Q: What does DFT (PBEsol) give for rhombohedral ReRu (R-3m)?
A: The volume per atom is 14.0 Å^3/atom.